We ran TM on Ti2Co3Ir [R-3m, No. 166] and found that its D(E) averaged from about 0.2 eV below to about 0.2 eV above EF is 1.392 states/eV per atom.